Q: What does r²SCAN+SOC give for Pd2CaGeSi (I4mm)?
A: The electronic density of states near the Fermi level (within about 0.4 eV) is 0.491 states/eV per atom.